Computed values

| compound | space group | case | functional | remark | defect formation energy [eV] |
|---|---|---|---|---|---|
| VBiO4 | No. 52 | neutral O vacancy defect (3-fold site), supercell size: 48 atoms, reference: pure elements | vdW-DF-cx | doubtful: it includes the strain energy of another functional's geometry | 3.70 |